Computed values

PET-OMAD-S (machine-learned potential) predicts that La2ZnSi in Amm2 (remark: without LO-TO splitting) has a maximum zone-center phonon frequency (no LO-TO splitting) of 234 cm^-1.
hybrid DFT (HSE06) predicts that B4N2PAs in Pmm2 has a calculated minimum direct band gap of 0.831 eV.
hybrid DFT (HSE06) gives Mg₆S₃OSe₂ in P1, #1 a max. Γ phonon freq. (computed cell) of 437.4 cm^-1 and a mixing energy relative to Mg₃S₂Se and Mg₃O₂Se in the Cc structure of 31.27 meV/atom.
DFT (PBEsol) predicts that Cs3RbSe2 in P-4m2 has a mh* (harmonic average over directions) of 1.842 m₀, a shear modulus (VRH average) of 5.60 GPa, an isotropic Young's modulus in the Voigt–Reuss–Hill (VRH) scheme of 14.84 GPa, a single-crystal elastic constant C11 of 21.25 GPa and a single-crystal elastic constant C12 of 11.84 GPa.
DFT (r2SCAN) gives Ga₄NP₂As in Cm, #8 (under biaxial strain of +2.4% in the (001) plane, other dimensions fixed) an average distance from each atom to its closest neighbor of 2.204 Å, a d_min(P–first shell) of 2.322 Å and a maximum distance from P to its first-shell neighbors of 2.428 Å.
DFT (r2SCAN) predicts that K₂PbHfTe₄ in P2/m, #10 (under 1 GPa pressure) has a lowest zone-center optical phonon frequency (negative if imaginary) of 38.70 cm^-1.
DFT (PBEsol) predicts that SnGe₉ in Cm, #8 has a mean atomic volume of 23.9 Å³ per atom.
r2SCAN+SOC predicts that TiWPtAl₃ in Amm2, #38 (-1% strain applied along the [010] axis) has a mean atomic volume of 15.0 Å³ per atom.
DFT (r2SCAN) gives GeSiC₂ in R3m, #160 a calculated band gap of 0.59 eV.
hybrid DFT (HSE06) gives BSiSbN₄ in R3, #146 a calculated band gap of 4.06 eV.
MACE-MPA-0 (machine-learned potential) gives KNaAu₂Te₂ in P3̄m1, #164 a single-crystal elastic constant C44 of 4.41 GPa, a polycrystalline Poisson's ratio ν (Hill average) of 0.340, a polycrystalline longitudinal elastic wave velocity vl of 2.596 km s⁻¹, a polycrystalline shear wave velocity of 1.279 km s⁻¹ and a Debye temperature from elastic constants of 136.5 K.
DFT (PBEsol) predicts that Ti3As4 in Pnma has a lowest zone-center optical phonon frequency (negative if imaginary) of 48.41 cm^-1.